PET-OMat-S (machine-learned potential) gives PbSiO3 in Pm-3m, no. 221 (under biaxial strain of -0.8% in the (111) plane) a strain energy per atom of 2.287 meV/atom and an average in-plane stress (tensile positive) of -4.346 GPa. DFT (PBEsol) gives ScTlIn2Br6 in Fm-3m, no. 225 (at a pressure of 8 GPa) a cell parameter a of 10.48 Å, a density ρ of 5.535 g/cm3, a mean distance to the closest neighbouring atom of 2.755 Å and a mean bond length between the In site and its 12 nearest neighbours of 3.707 Å. DFT (PBE) gives Ti2HfBa3O9 in P4/mmm, no. 123 an electron effective mass m* of 0.66 m_e. PET-OMat-S (machine-learned potential) predicts that Zn2AsI in R3m, no. 160 (under biaxial strain of +2% in the (0001) plane) has a V/N of 30.7 Å³/atom.